r2SCAN+D3(BJ) predicts that Br incorporated on the Te sublattice ($\mathrm{Br_{Te}}$) in a sheet of TaWS$_{3}$Te (1 of 6 replaced) (remark: doubtful) has a work function of 5.78 eV. DFT-r2SCAN gives the (001) surface of Zr2Ni7 in C2/m (11.9 Å film) a work function of 4.88 eV.